Task: estimate the rev-vdW-DF2 result for the reaction Rh(acac)(cod)* → Rh(cyclo[CH2CH2CHCHCH2CHCHCH])(acac)* + H* on Rh(111) precovered with 3.8 NH per nm² (1.57 nm² cell, acac: acetylacetonate, cod: 1,5-cyclooctadiene) (remark: this method missed its lab check on clean surfaces' barriers).
Answer: activation barrier from the adsorbed reactant 0.89 eV and energy of the transition state less that on the clean surface, both relative to the gas 0.92 eV